DFT results

LAK predicts that tetraberyllium boride [P4/nmm] has an isotropic modulus of rigidity of 163 GPa, a Young's modulus of a randomly oriented polycrystal of 354 GPa, an isotropic transverse contraction ratio of 0.0857, an elastic stiffness constant C11 of 394 GPa, an elastic stiffness constant C12 of -18.9 GPa and an elastic stiffness constant C13 of 51.0 GPa. Experimentally, Be4B (P4/nmm) has a shear modulus of 135 GPa (ceramic, contains BeO and BeB2 impurities and some porosity) and a Poisson's ratio of 0.094 (ceramic, 1.5% voids).

vdW-DF3-opt2 gives PtPb [P63/mmc] a lattice parameter a of 4.342 Å and a length of lattice vector c of 5.527 Å. Measurements on it find a = 4.26 Å (NiAs type).